{"compound": "HgₓMg₁₋ₓSe (x = 0.3125)/AlₓGa₁₋ₓSb (x = 0.25) grown on CdSe(110)", "method": "HSE06 with spin–orbit coupling", "hole barrier from the first layer into the second [eV]": -1.590, "calculated first layer's gap [eV]": 1.763, "calculated second layer's gap [eV]": 0.876}
{"compound": "Co2Si on 6H-SiC(0001)", "method": "r2SCAN with HSE06 band edges", "remark": "this method failed its lab check", "electron barrier [eV]": 1.27, "hole barrier [eV]": 1.64}
{"compound": "InTaO₄(1̄11) (wolframite type) covered by Pt(001)", "method": "r2SCAN+rVV10", "spacing [Å]": 1.56}
{"compound": "LaGa₂(0001) on hexagonal MoTe₂(0001)", "method": "r2SCAN+rVV10", "remark": "this method failed a lab check: work of separation", "work of separation [J/m²]": 1.39}